| formula | system | method | remark | result |
|---|---|---|---|---|
| gaseous SrI | name: strontium monoiodide | CCSD(T)//ωB97X-D3(BJ) | not checked against measurements; the neutral has a lower form; probably a little low, as the bonds to iodine come out too short | vertical electron affinity 1.24 eV |
| gaseous Zr(NH2)2 | name: diamidozirconium | B2GP-PLYP-D3(BJ)//ωB97X-D3(BJ) | not checked against measurements; a ground state's spin is unsure; spin-contaminated | vertical electron affinity 0.37 eV; adiabatic electron affinity 0.51 eV |